DFT results

When a slab model of the orthorhombic Pca21 HfO₂ (111) surface (free-standing, 8 cation layers) (polar axis c, with 4 × (O replaced by 2 F) on each face per 45 Å² cell) is calculated with r²SCAN+rVV10 (remark: not checked against measurements; includes the effect of the field from its faces' net charge), the surface excess stress per side of the slab, parallel to the 7.11 Å cell axis (negative if compressive) is -1.15 N/m, the excess in-plane normal force per unit width per face perpendicular to the 7.11 Å cell edge (positive in tension) is -0.04 N/m and the magnitude of the excess shear stress per face along the 7.11 Å cell edge is 0.20 N/m.